First-principles data

r2SCAN+rVV10 predicts that Cu3Mg2SbO6 (C2/m) has a bulk modulus of 134 GPa. LDA predicts that the (120) surface of Ac2Pd6Si (Pmmn) has a surface energy of 1.41 J/m2. r²SCAN gives SrSc3Os2Ge (P4/nmm) a net moment of 0.00 μB/atom. HSE06 gives BaGeSi5N8 (Pmn21) an energy of formation of -1.09 eV/atom.